Simulation summary

crystal	space group	system	functional	remark	result
Mo1 Re1 Te4	P-6m2	under an applied pressure of 4 GPa	rVV10	-	change in volume -8.220 %
Bi1 I1 Mg1 Zn1	P3m1	-	DFT-LDA	-	lowest optical phonon at the zone centre (negative if imaginary) 20.06 cm⁻¹
TeMoO6	-	sheet, +4.5% biaxial strain in its plane	DFT (PBEsol)	-	energy relative to the unstrained cell 28.96 meV/atom; mean in-plane stress, positive in tension 5.107 N/m
cubic TbH2	-	-0.75% equibiaxial strain in (111)	DFT (PBEsol)	not the ground state	magnetic moment 1.98 μB per atom
I6 In4 Pb1	Pbam	-	DFT (PBE)	-	volume 41.3 Å³ per atom
AgIr3Ni2	P3m1	on the lattice of RuIr3Ni2	DFT (PBE)	-	magnetic moment 0.17 μB per atom
Mo2 Re1 S8 Ta1	Pmm2	-0.5% equibiaxial strain in (010)	r2SCAN+D3(BJ)	-	volume 17.9 Å³ per atom
Ge1 Ni1 Pd1 Si1	Pmc2_1	+1% equibiaxial strain in (001)	DFT (PBE)	-	density of states within about 0.2 eV of the Fermi level 0.301 states/eV per atom; energy relative to the unstrained cell 1.452 meV/atom; mean in-plane stress, positive in tension 1.406 GPa
In1 N3 Sc2	I4/mmm	uniaxial strain ε = -0.75% along [001]	DFT (PBE)	-	mean transverse strain 0.204 %
Mo2 N5 Si2 V1	R3m	-	DFT (PBEsol)	-	volume 8.7 Å³ per atom
ScSbTe3	P3m1	-	hybrid DFT (HSE06)	-	computed smallest direct gap 1.435 eV
Ni3 Pt1 Si4	R3	-3% equibiaxial strain in (0001)	PET-OMat-S (machine-learned potential)	-	energy relative to the unstrained cell 12.48 meV/atom; mean in-plane stress, positive in tension -5.208 GPa
Ba2 I1 Sb1	P4/mmm	ε_biax = +2.4% in the (001) plane, all other strains zero	revPBE+D3(BJ)	-	lowest optical phonon at the zone centre (negative if imaginary) 33.09 cm⁻¹
Ta2Ru3Co3	Pmmm	-	PET-OMat-S (machine-learned potential)	without LO-TO splitting	highest zone-center phonon 218 cm⁻¹
ScZnInO4	R3m	-	PET-OMAD-S (machine-learned potential)	-	volume 12.5 Å³ per atom
Mo2Se3Te	P3m1	-	PBE+D3(BJ)	doubtful	static dielectric constant 16.4